DFT results

According to r2SCAN, the β-TiPt(100) surface (top layer half a layer of Pt, then Ti) has a half the trace of the surface stress tensor (tensile positive) of 3.9 N/m. According to r2SCAN+U, the Al1 F6 In1 V1(0001) surface in P312, trigonal (top layer half a layer of In, then 3 F) has a half the trace of the surface stress tensor (tensile positive) of 0.2 N/m. According to r2SCAN, the Ba1 Pt1(0001) surface in P6_3/mmc, hexagonal (top layer half a layer of Pt, then Ba) has a half the trace of the surface stress tensor (tensile positive) of 0.8 N/m. According to r2SCAN, the (11-20) surface of Bi3ScO6 in R-3 (ending in Bi over O) has a half the trace of the surface stress tensor (tensile positive) of 0.2 N/m. According to r2SCAN, the Co1 Ga5 U1(001) surface in P4/mmm, tetragonal (top layer half a layer of Co, then 2 Ga) has a half the trace of the surface stress tensor (tensile positive) of -0.9 N/m. According to r2SCAN, the Ba2 F6 Pd1(100) surface in Cmce, orthorhombic (top layer half a layer of Pd, then 2 F) has a half the trace of the surface stress tensor (tensile positive) of -0.8 N/m. According to r2SCAN, the hexagonal chromium disilicide(10-10) surface (top layer half a layer of Cr, then 2 Si) has a half the trace of the surface stress tensor (tensile positive) of 3.3 N/m. According to r2SCAN+U, the F1 Mn1 O4 P1(100) surface in P-1, triclinic (top layer half a layer of Mn, then F) has a half the trace of the surface stress tensor (tensile positive) of -1.3 N/m. According to r2SCAN, the Ca1 Li1 Sb1(210) surface in Pnma, orthorhombic (top layer Sb, then Ca) has a half the trace of the surface stress tensor (tensile positive) of 0.3 N/m. According to r2SCAN, the As2 La1 Pd1(110) surface in Cmcm, orthorhombic (top layer La, then As) has a half the trace of the surface stress tensor (tensile positive) of 1.9 N/m. At the r2SCAN level, the (111) surface of Cu3Al in P4/mmm (ending in Cu3Al over Cu3Al) shows a half the trace of the surface stress tensor (tensile positive) of 2.7 N/m. At the r2SCAN level, the (10-14) surface of MoNiP2 in P63/mmc (ending in P over P and Mo2Ni2) shows a half the trace of the surface stress tensor (tensile positive) of 3.7 N/m. According to r2SCAN, the (100) surface of B2 NiGa in Pm-3m (ending in half a plane of Ga over Ni) has a half the trace of the surface stress tensor (tensile positive) of 2.5 N/m. According to r2SCAN, the (100) surface of Y12Ni6Pb in Im-3 (ending in 4 Y over Ni) has a half the trace of the surface stress tensor (tensile positive) of 0.4 N/m. At the r2SCAN level, the Au1 Cu2 Ga1(100) surface in Pmmn, orthorhombic (top layer Au1 Cu2 Ga1, then Au1 Cu2 Ga1) shows a half the trace of the surface stress tensor (tensile positive) of 3.6 N/m. According to r2SCAN+rVV10, a (011)-oriented surface of K2SnCl6 (potassium hexachlorostannate) in P2_1/c, monoclinic (top layer KCl, then 4 Cl) has a half the trace of the surface stress tensor (tensile positive) of 0.0 N/m.